Simulation summary

Zn₂Sn₂SiGeO₁₀ (space group #5) was studied in r2SCAN meta-GGA, where its excess enthalpy over a mechanical mixture of C2/c ZnSnGeO₅ and C2/c ZnSnSiO₅ equals 3.805 meV/atom.